Computed values

We ran r²SCAN+rVV10 on Cs4AuHCl2 (P2/m) and found that its calculated least direct gap is 2.76 eV and its calculated band gap with spin-orbit coupling is 2.60 eV.

We ran r²SCAN on Ir3RhGe4 (Pm) and found that its states at Fermi level with spin-orbit coupling is 0.50 per eV per atom.

When Y2Mg3 (P4/mmm) is calculated with r²SCAN, the mean Bader charge (Y) is 0.96 e and the mean Bader charge (Mg) is -0.64 e.

When Li2CoI4 (I-42m) is calculated with r²SCAN+U+rVV10 shifted to the HSE06 gap, the refractive index at long wavelengths is 1.90, the electronic permittivity is 3.61, the refractive index at 589 nm is 1.96, the birefringence at long wavelengths is 0.004, the birefringence at 589 nm is 0.002 and the Abbe number is 19.

We ran r²SCAN on SnRh2La2 (Immm) and found that its electrons per atom (filled shells, La 5d) is 2.1, its band centre from the Fermi level (filled shells, La 5d) is -2.25 eV, its electrons per atom (filled shells, La 4f) is 0.2, its band centre from the Fermi level (filled shells, La 4f) is -1.63 eV, its electrons per atom (filled shells, Rh 4d) is 8.4 and its band centre from the Fermi level (filled shells, Rh 4d) is -2.18 eV.

When ZnAu8Ag2 (C2/m) is calculated with r²SCAN, the electrons per atom (filled shells, Ag 4d) is 9.9, the band centre from the Fermi level (filled shells, Ag 4d) is -4.58 eV, the electrons per atom (filled shells, Au 5d) is 9.8, the band centre from the Fermi level (filled shells, Au 5d) is -4.42 eV, the electrons per atom (filled shells, Zn 3d) is 10 and the band centre from the Fermi level (filled shells, Zn 3d) is -7.76 eV.

We ran r²SCAN on TiUNaS4 (Imma) and found that its volume is 23 Å³ per atom.

We ran r²SCAN on Ba5Ca (C2/m) and found that its nearest neighbours (Ba–Ca) is 4.18 Å and its nearest neighbours (Ba–Ba) is 4.32 Å.